Ba2Pd4Sn3Bi (space group P-4m2), Cd_Sn (4-fold site), 1 of 9 replaced by rev-vdW-DF2 => density of electronic states g(E) within roughly 0.4 eV on either side of the Fermi level 0.525 states/eV per atom
TiSn2PtS8 (space group P2/m), Pt_i^{0}, 24-atom simulation cell, with respect to the elemental phases by LDA (remark: doubtful: it relaxed to a cell whose proportions differ from the given one's by over 8%) => formation energy E_f 0.57 eV